When the HfGeO$_{4}$ (100) surface (space group Cmmm, orthorhombic) (6.5 Å thick) is calculated with DFT (PBEsol) (remark: doubtful: it includes the strain energy of another functional's geometry), the surface energy is 0.81 J/m2.
We ran DFT (PBE) on the Al$_{3}$Pt$_{2}$Nb (110) surface (space group Pmc2$_{1}$, orthorhombic) (3.7 Å thick) and found that its surface energy is 1.61 J/m2.
We ran DFT (PBE) on the Al$_{2}$NP (11-20) surface (space group P3m1, trigonal) (7.0 Å thick) and found that its surface energy is 0.36 J/m2.
We ran DFT (PBE) on the zinc-blende MgO (110) surface (9.8 Å thick) and found that its surface energy is 1.32 J/m2. When MgO (Fm-3m) is measured, the mean surface energy is 1 J/m² (298 K, in vacuum).
When the NiPtSi$_{2}$ (010) surface (space group Pmc2$_{1}$, orthorhombic) (11.6 Å thick) is calculated with DFT (PBEsol), the surface energy is 2.33 J/m2.
We ran PW91 on the Au$_{4}$Cr (110) surface (space group I4/m, tetragonal) (9.2 Å thick) (remark: doubtful: it includes the strain energy of another functional's geometry) and found that its surface energy is 0.99 J/m2.
When the FeB-type NiY (010) surface (6.1 Å thick) is calculated with PET-OMAD-S (machine-learned potential), the surface energy is 1.31 J/m2.
We ran MACE-MPA-0 (machine-learned potential) on the Al$_{4}$TaTi (010) surface (space group Amm2, orthorhombic) (7.9 Å thick) and found that its surface energy is 1.78 J/m2.